Formula & Space group & Case & Method & Remark & Result \\
\hline
tetragonal Ba1 Ga3 Ni1 & No. 107 & (100) surface, 11.0 Å thick & GAM & - & mean density of states in a window of roughly ±0.2 eV centred on EF 0.740 states/eV per atom \\
cubic Ir1 Nb1 Ti1 V1 & No. 216 & (110) surface, 10.9 Å thick & HSE06 hybrid DFT & - & mean density of states in a window of roughly ±0.2 eV centred on EF 0.616 states/eV per atom \\
V8W & I4/mmm & - & r2SCAN+D3(BJ) & - & mean density of states in a window of roughly ±0.2 eV centred on EF 1.446 states/eV per atom \\
Ni2 Y1 Zn4 & - & (100) surface slab, ~10 Å thick, indexed on the ordered crystal's axes & DFT (PBEsol) & - & mean density of states in a window of roughly ±0.2 eV centred on EF 0.561 states/eV per atom \\
trigonal Ag1 Ga1 Zn1 & No. 156 & (11-20) surface, 4.4 Å thick & DFT-LDA & - & mean density of states in a window of roughly ±0.2 eV centred on EF 0.352 states/eV per atom \\
tetragonal Ga4 Pd1 Sc5 & No. 123 & (110) surface, 9.4 Å thick & HSE06 hybrid DFT & - & mean density of states in a window of roughly ±0.2 eV centred on EF 0.562 states/eV per atom \\
Nb8Ru & I4/mmm & (101) surface, 9.2 Å film & HSE06 hybrid DFT & - & mean density of states in a window of roughly ±0.2 eV centred on EF 0.733 states/eV per atom \\
Mg2Pd3Zn & P4/mmm & (101) surface, 11.4 Å film & DFT-LDA & doubtful & mean density of states in a window of roughly ±0.2 eV centred on EF 0.340 states/eV per atom \\
cubic Eu1 Ge1 Pt1 & No. 198 & (001) surface, 9.7 Å thick & r2SCAN meta-GGA & - & mean density of states in a window of roughly ±0.2 eV centred on EF 1.460 states/eV per atom; near-EF spin polarization 65.80 %; largest on-site spin moment 6.890 μB \\
La2Ni3Ge & P-6m2 & - & r2SCAN+rVV10 & - & mean density of states in a window of roughly ±0.2 eV centred on EF 0.645 states/eV per atom \\
tetragonal Ge1 La1 P1 Pd1 & No. 129 & (100) surface, 12.5 Å thick & HSE12s & - & mean density of states in a window of roughly ±0.2 eV centred on EF 0.384 states/eV per atom \\
rhombohedral Mo3 Sb2 V3 & No. 155 & (10-10) surface, 4.1 Å thick & DFT-LDA & - & mean density of states in a window of roughly ±0.2 eV centred on EF 0.886 states/eV per atom \\